Calculated properties

SnSi2O6 (C2), +3% uniaxial strain along [100]; PBEsol+D3 (remark: without LO-TO splitting); maximum zone-center phonon frequency (no LO-TO splitting): 1003 1/cm
NbWCrSi6 (I4mm, no. 107); PET-OMat-S (machine-learned potential) (remark: without LO-TO splitting); maximum zone-center phonon frequency (no LO-TO splitting): 452 1/cm